Q: What does optB88-vdW//rev-vdW-DF2 give for CN adsorbed on Al-terminated γ-TiAl(110) (slab area 1.37 × 10⁻¹⁴ cm² per cell) (remark: not checked against measurements)?
A: The average formation energy ΔE_form per adsorbed species at 0.7 adsorbates/nm², with gaseous CH4, NH3 and H2 as references is 1.20 eV and the average formation energy ΔE_form per adsorbed species at 2.9 adsorbates/nm², with gaseous CH4, NH3 and H2 as references is 1.09 eV.

Q: What does rev-vdW-DF2 give for a layer of N adatoms on Si-terminated RhSi (011) (MnP-type, axes b < a < c) (slab area 1.58 × 10⁻¹⁴ cm² per cell) (remark: not checked against measurements; the surface itself rearranges; at best metastable in rev-vdW-DF2; lies above a mixture of thinner and denser layers in rev-vdW-DF2)?
A: The adlayer formation energy per adsorbate at 7.6/nm², with gas-phase N2 as the reference state is 0.52 eV.

Q: What does RPBE//rev-vdW-DF2 give for an adlayer of Cp on Co/Si-terminated CoSi(100) (1.17 nm² cell) (remark: not checked against measurements)?
A: The ΔE_f per adsorbate at 0.9 nm^-2 vs. CH4(g) and H2(g), mean is 6.36 eV, the ΔE_f per adsorbate at 1.7 nm^-2 vs. CH4(g) and H2(g), mean is 6.42 eV, the ΔE_f per adsorbate at 2.6 nm^-2 vs. CH4(g) and H2(g), mean is 6.60 eV, the ΔE_f per adsorbate at 3.4 nm^-2 vs. CH4(g) and H2(g), mean is 6.87 eV, the ΔE_f per adsorbate at 4.3 nm^-2 vs. CH4(g) and H2(g), mean is 7.18 eV and the ΔE_f per adsorbate at 5.1 nm^-2 vs. CH4(g) and H2(g), mean is 7.60 eV.

Task: estimate the rev-vdW-DF2 result for CN adlayer on the Ru(10-11) surface (slab area 0.93 × 10⁻¹⁴ cm² per cell).
Answer: average formation energy ΔE_form per adsorbed species at 9.7 adsorbates/nm², with gaseous CH4, NH3 and H2 as references 2.06 eV and average formation energy ΔE_form per adsorbed species at 10.8 adsorbates/nm², with gaseous CH4, NH3 and H2 as references 2.27 eV

Task: estimate the rev-vdW-DF2 result for CN adlayer on the Co(0001) surface (slab area 0.85 × 10⁻¹⁴ cm² per cell) (remark: not checked against measurements; the surface itself rearranges).
Answer: average formation energy ΔE_form per adsorbed species at 5.9 adsorbates/nm², with gaseous CH4, NH3 and H2 as references 2.09 eV and average formation energy ΔE_form per adsorbed species at 7.1 adsorbates/nm², with gaseous CH4, NH3 and H2 as references 2.22 eV

Task: estimate the optB88-vdW//rev-vdW-DF2 result for an adlayer of atomic Si on Si-terminated ZrSi2(021) (axes c < a < b) (slab area 0.92 × 10⁻¹⁴ cm² per cell) (remark: not checked against measurements).
Answer: ΔE_f per adsorbate at 1.1 nm^-2 vs. SiH4(g) and H2(g), mean -0.34 eV, ΔE_f per adsorbate at 6.6 nm^-2 vs. SiH4(g) and H2(g), mean -0.31 eV, ΔE_f per adsorbate at 10.9 nm^-2 vs. SiH4(g) and H2(g), mean -0.14 eV, ΔE_f per adsorbate at 15.3 nm^-2 vs. SiH4(g) and H2(g), mean -0.08 eV, ΔE_f per adsorbate at 16.4 nm^-2 vs. SiH4(g) and H2(g), mean -0.08 eV and ΔE_f per adsorbate at 17.5 nm^-2 vs. SiH4(g) and H2(g), mean 0.06 eV

Task: estimate the r2SCAN+rVV10//rev-vdW-DF2 result for an adlayer of CH3O on Al-terminated θ-CuAl2(001) (1.46 nm² cell) (remark: not checked against measurements; lies above a mixture of thinner and denser layers in rev-vdW-DF2).
Answer: average formation energy ΔE_form per adsorbed species at 4.1 adsorbates/nm², with gaseous CH4, H2O and H2 as references -0.39 eV and average formation energy ΔE_form per adsorbed species at 6.8 adsorbates/nm², with gaseous CH4, H2O and H2 as references -0.36 eV

Q: What does rev-vdW-DF2 give for O/Ni(111) adlayer system with atomic O (slab area 0.85 × 10⁻¹⁴ cm² per cell) (remark: not checked against measurements)?
A: The adlayer formation energy per adsorbate at 1.2/nm², with gas-phase O2 as the reference state is -2.47 eV, the adlayer formation energy per adsorbate at 4.7/nm², with gas-phase O2 as the reference state is -2.48 eV, the adlayer formation energy per adsorbate at 7.1/nm², with gas-phase O2 as the reference state is -2.26 eV, the adlayer formation energy per adsorbate at 9.4/nm², with gas-phase O2 as the reference state is -2.10 eV, the adlayer formation energy per adsorbate at 10.6/nm², with gas-phase O2 as the reference state is -1.95 eV and the adlayer formation energy per adsorbate at 11.8/nm², with gas-phase O2 as the reference state is -1.84 eV.

Task: estimate the rev-vdW-DF2 result for a layer of Cl adatoms on C54-TiSi2(131) with Si/Ti termination (lattice constants a < b < c) (slab area 1.11 × 10⁻¹⁴ cm² per cell) (remark: not checked against measurements; the surface itself rearranges; at best metastable in rev-vdW-DF2; a forced packing, past saturation).
Answer: adlayer formation energy per adsorbate at 11.8/nm², with gas-phase Cl2 as the reference state -1.64 eV

Q: What does RPBE//rev-vdW-DF2 give for C2H5 adlayer on the Cu(111) surface (slab area 0.9 × 10⁻¹⁴ cm² per cell)?
A: The ΔE_f per adsorbate at 7.8 nm^-2 vs. CH4(g) and H2(g), mean is 2.84 eV, the ΔE_f per adsorbate at 8.9 nm^-2 vs. CH4(g) and H2(g), mean is 3.19 eV and the ΔE_f per adsorbate at 10.0 nm^-2 vs. CH4(g) and H2(g), mean is 3.47 eV.

Q: What does RPBE//rev-vdW-DF2 give for C/Ir(111) adlayer system with atomic C (slab area 1.03 × 10⁻¹⁴ cm² per cell) (remark: a forced packing, past saturation; lies above a mixture of thinner and denser layers in rev-vdW-DF2)?
A: The ΔE_f per adsorbate at 13.6 nm^-2 vs. CH4(g) and H2(g), mean is 3.27 eV.

Task: estimate the optB88-vdW//rev-vdW-DF2 result for Al(CH3) adlayer on the Mo(111) surface (slab area 1.2 × 10⁻¹⁴ cm² per cell) (remark: not checked against measurements).
Answer: adsorbate formation energy averaged over the layer, 0.8 nm⁻², with chemical potentials set by Al(s), CH4(g) and H2(g) -1.15 eV, adsorbate formation energy averaged over the layer, 2.5 nm⁻², with chemical potentials set by Al(s), CH4(g) and H2(g) -1.24 eV, adsorbate formation energy averaged over the layer, 4.2 nm⁻², with chemical potentials set by Al(s), CH4(g) and H2(g) -1.23 eV, adsorbate formation energy averaged over the layer, 5.8 nm⁻², with chemical potentials set by Al(s), CH4(g) and H2(g) -1.14 eV, adsorbate formation energy averaged over the layer, 6.7 nm⁻², with chemical potentials set by Al(s), CH4(g) and H2(g) -1.12 eV and adsorbate formation energy averaged over the layer, 8.3 nm⁻², with chemical potentials set by Al(s), CH4(g) and H2(g) -0.93 eV